| crystal | symmetry | system | theory | result |
|---|---|---|---|---|
| Nb2W2S7Te | P3m1 | - | SCAN+rVV10 | electronic DOS in a window of about ±0.4 eV centered on the Fermi energy 0.427 states/eV per atom |
| TiMo2Si3Ge3 | C2 | - | LDA | electronic DOS in a window of about ±0.4 eV centered on the Fermi energy 0.380 states/eV per atom |
| Pu2Ir3Rh3B4 | P6/mmm | Sc_Pu center (next to 6 B, 2 Pu and 12 Rh), 1/4 substitution | PBEsol+SOC | electronic DOS in a window of about ±0.4 eV centered on the Fermi energy 0.868 states/eV per atom; net spin magnetic moment per cell 13.44 μB; highest spin moment of any atom 4.465 μB; largest single-atom μ_orb (magnitude) 3.240 μB |
| D019 Fe3Sn | P63/mmc | Si substituting for Sn, 25% Si | LDA (VWN) | electronic DOS in a window of about ±0.4 eV centered on the Fermi energy 0.921 states/eV per atom; spin polarization around the Fermi energy -33.95 %; net spin magnetic moment per cell 26.14 μB; highest spin moment of any atom 2.238 μB |
| Pd2SnTe3Se3 | Cm | neutral V_Te center (5-fold site), calculated in a cell of 27 atoms | HSE06 | electronic DOS in a window of about ±0.4 eV centered on the Fermi energy 0.355 states/eV per atom |
| Ti2AlN | P63/mmc | Ag substituting for Al, 12.5% Ag | PBEsol | electronic DOS in a window of about ±0.4 eV centered on the Fermi energy 0.462 states/eV per atom |
| Au2Ga2Sb | P6_3/mmc | neutral Sb_Au center, calculated in a cell of 30 atoms | r2SCAN | electronic DOS in a window of about ±0.4 eV centered on the Fermi energy 0.332 states/eV per atom |
| YSi3 | I4/mmm | As_Si center (site 2 of 2), 1/24 substitution | r2SCAN+rVV10 | electronic DOS in a window of about ±0.4 eV centered on the Fermi energy 0.342 states/eV per atom |
| ScAgCuIn | F-43m | Pt_Cu center, 1/8 substitution | optB88-vdW | electronic DOS in a window of about ±0.4 eV centered on the Fermi energy 0.417 states/eV per atom |
| Ti3Pt2Zn | Pmma | - | HISS | electronic DOS in a window of about ±0.4 eV centered on the Fermi energy 0.350 states/eV per atom; spin polarization around the Fermi energy 9.86 % |
| HfFeB4 | Cmmm | S_B center (site 2 of 3), 1/16 substitution | SG4 | electronic DOS in a window of about ±0.4 eV centered on the Fermi energy 0.374 states/eV per atom |
| SrPdSb | P6_3/mmc | - | HSE06 | electronic DOS in a window of about ±0.4 eV centered on the Fermi energy 0.676 states/eV per atom |
| Ti4FeZn | P4/mmm | - | r2SCAN+rVV10 | electronic DOS in a window of about ±0.4 eV centered on the Fermi energy 0.725 states/eV per atom |
| ScHf2Zn3 | P4/mmm | - | r2SCAN | electronic DOS in a window of about ±0.4 eV centered on the Fermi energy 0.610 states/eV per atom |
| Ba3GaO5 | I4/mcm | N_O center (14-fold site), 1/20 substitution | HSE06 | electronic DOS in a window of about ±0.4 eV centered on the Fermi energy 0.683 states/eV per atom |
| Hf2ZrC2N | P3m1 | B_C center (next to 6 Hf), 12.5% B-doped | PBEsol | electronic DOS in a window of about ±0.4 eV centered on the Fermi energy 0.186 states/eV per atom |